First-principles data

Calculations on O1-NiO2 (P-3m1) (+3.6% shear strain between [1-100] and [0001]) with MACE-MPA-0+D3(BJ) (machine-learned potential) (remark: doubtful: it relaxed to a cell whose proportions differ from the given one's by over 8%; without LO-TO splitting) yield a highest zone-center phonon frequency of 606 cm-1.

With r2SCAN, we obtain for YGa2Ge2 (P-3m1) a volume of 21.1 Å³/atom.

Calculations on KCl2F (P4/mmm) (on the lattice of RbCl2F) with r2SCAN (remark: doubtful: two programs disagree under PBEsol) yield a static dielectric constant of 16.5.

Calculations on GaAl5SbAs5 (P3m1) (-4.5% biaxial strain in the (0001) plane) with WC yield a volume of 22.3 Å³/atom.